Simulation summary

Task: estimate the r²SCAN+rVV10 + spin-orbit coupling result for Cl adatom on free-standing monolayer 2H-MoTe$_2$ (remark: such values missed their lab check).
Answer: (0/+1) level relative to the valence band maximum 0.06 eV, (0/+1) level's depth below the conduction band minimum 0.98 eV, ε(+1/0) − E$_{vac}$ -4.89 eV, (-1/0) level relative to the valence band maximum 0.33 eV, (-1/0) level's depth below the conduction band minimum 0.71 eV and ε(0/-1) − E$_{vac}$ -4.62 eV

Q: What does r²SCAN+rVV10 + spin-orbit coupling give for Sn interstitial within a freestanding 1T-SnS$_2$ monolayer (remark: the same atoms are lower as another defect; such values missed their lab check)?
A: The (+1/+2) level relative to the valence band maximum is 0.86 eV, the (+1/+2) level's depth below the conduction band minimum is 1.09 eV, the ε(+2/+1) − E$_{vac}$ is -6.25 eV, the (0/+1) level relative to the valence band maximum is 1.35 eV, the (0/+1) level's depth below the conduction band minimum is 0.61 eV and the ε(+1/0) − E$_{vac}$ is -5.76 eV.

Q: What does r²SCAN with HSE06 band edges give for interstitial Ta in 3C-SiC in F-43m (remark: a lower state may be missing; spin-orbit coupling matters here, and is left out; less sure for a partly filled d or f shell)?
A: The (+1/+2) level relative to the valence band maximum is 1.69 eV, the (+1/+2) level's depth below the conduction band minimum is 0.54 eV, the (0/+1) level relative to the valence band maximum is 2.06 eV and the (0/+1) level's depth below the conduction band minimum is 0.17 eV.

Q: What does DD-RSH-CAM give for a Zr substitutional on Ga in monoclinic ordered Ga$_{0.125}$Al$_{0.875}$N in Cm, #8 (an ordered alloy) (remark: less sure for a partly filled d or f shell; a lower state may be missing; this method missed its lab check)?
A: The (0/+1) level relative to the valence band maximum is 5.14 eV, the (0/+1) level's depth below the conduction band minimum is 0.85 eV, the (-1/0) level relative to the valence band maximum is 5.81 eV and the (-1/0) level's depth below the conduction band minimum is 0.18 eV.

Task: estimate the dielectric-dependent range-separated hybrid r²SCAN result for a vacancy of S in free-standing monolayer GeS (puckered) (remark: such values missed their lab check).
Answer: (0/+1) level relative to the valence band maximum 0.81 eV, (0/+1) level's depth below the conduction band minimum 2.65 eV, ε(+1/0) − E$_{vac}$ -5.33 eV, (-1/0) level relative to the valence band maximum 2.45 eV, (-1/0) level's depth below the conduction band minimum 1.01 eV and ε(0/-1) − E$_{vac}$ -3.69 eV

Q: What does r²SCAN+rVV10 + spin-orbit coupling give for Sc adatom on free-standing monolayer 2H-WSe$_2$ (remark: such values missed their lab check)?
A: The (+1/+2) level relative to the valence band maximum is -0.34 eV, the (+1/+2) level's depth below the conduction band minimum is 1.75 eV and the ε(+2/+1) − E$_{vac}$ is -5.43 eV.

Task: estimate the r²SCAN with HSE06 band edges result for a Co substitutional on Al in 2H-aluminum nitride (remark: less sure for a partly filled d or f shell; the host's gap may be too narrow; this method missed its lab check).
Answer: (+1/+2) level relative to the valence band maximum 0.52 eV, (+1/+2) level's depth below the conduction band minimum 5.07 eV, (0/+1) level relative to the valence band maximum 1.18 eV, (0/+1) level's depth below the conduction band minimum 4.41 eV, (-1/0) level relative to the valence band maximum 2.48 eV and (-1/0) level's depth below the conduction band minimum 3.11 eV

Task: estimate the HSE06 result for a C substitutional on O in ferroelectric orthorhombic hafnium oxide (on the 4a site with 4 Hf + 3 O neighbours at a mean 2.33 Å) (remark: the host's gap may be too narrow).
Answer: (+3/+4) level relative to the valence band maximum 2.90 eV, (+3/+4) level's depth below the conduction band minimum 3.17 eV, (-2/-1) level relative to the valence band maximum 3.09 eV and (-2/-1) level's depth below the conduction band minimum 2.98 eV